TiN(001)/amorphous ZrO2/TiN(001) with an excess of 5.2 O atoms nm⁻², O atom (bonded to 3 Zr at 2.00 to 2.25 Å; 1.9 Å from the defect's centre; 5.3 Å into the amorphous ZrO2 from the electrode's outer plane) at an O vacancy (4.1 Å into the amorphous ZrO2 from the electrode's outer plane) in a stack; PBEsol ΔSCF on r²SCAN geometries (remark: atoms' shifts narrowly missed their lab check; one small model of the interface; includes a wider rearrangement of the stack; atoms move off their sites; a lower structure may be missing; the shift's zero is unsure by a few tenths of an eV); O 1s core-level shift relative to the mean binding energy 3 to 5.5 Å from the metal in defect-free amorphous ZrO2: -0.12 eV; initial-state component of the O 1s CLS vs. the mean line in defect-free a-ZrO2 at 3–5.5 Å from the metal: -0.07 eV; O 1s final-state shift relative to the mean line of defect-free amorphous ZrO2 between 3 and 5.5 Å from the metal: -0.05 eV
gaseous C7F8, name: octafluorotoluene; binary-encounter-Bethe (BEB) theory on G0W0 levels//ωB97X-D3(BJ) (remark: not checked against measurements); total electron impact ionisation cross-section at 12 eV: 0.281 Å²; total electron impact ionisation cross-section at 15 eV: 0.913 Å²; total electron impact ionisation cross-section at 20 eV: 3.20 Å²; total electron impact ionisation cross-section at 30 eV: 9.10 Å²; total electron impact ionisation cross-section at 50 eV: 15.8 Å²; total electron impact ionisation cross-section at 70 eV: 18.6 Å²